Computed values

amorphous InGaZnO4 (cooled at 270 K/ps), In atom (bonded to 6 O; 2.83 Å from the defect) at interstitial H (charge +1; as a hydroxyl; nearest metals Zn at 2.4 Å, In at 2.6 Å, Ga at 2.6 Å, In at 2.8 Å and In at 2.9 Å) | HSE06 on r²SCAN geometries (remark: such values missed their lab check, which had only other elements; a learned potential made the glass) | quadrupole coupling C_Q of ¹¹⁵In: 409 MHz